## orthorhombic perovskite O3PbZr (Pbam), lithium interstitial
r²SCAN with HSE06 band edges results
remark: the carriers may be the host's own; a lower state may be missing; a further charge may be stable
sole stable charge state: 1 e